{"formula": "GeO4Ti", "sg": "No. 14", "xc": "DFT-LDA", "remark": "doubtful: it includes the strain energy of another functional's geometry", "ΔH_f [eV per atom]": -2.7}